DFT results

| Crystal | Symmetry | Method | Result |
|---|---|---|---|
| La4O4Se2S | Amm2 | at 0 K, r2SCAN+rVV10 | largest linear electro-optic coefficient at constant strain 10.60 pm/V; largest n³r at constant strain 257.8 pm/V; clamped n³r/ε in the optimal direction (ε parallel to the applied field) 19.82 pm/V |
| Zn₂CdMgS₄ | I4̄ | at 0 K, r2SCAN | largest linear electro-optic coefficient at constant strain 2.02 pm/V; largest clamped electro-optic figure of merit n³r/ε with ε along the field 2.76 pm/V; constant-strain EO figure of merit n³r in the most favorable direction 22.4 pm/V |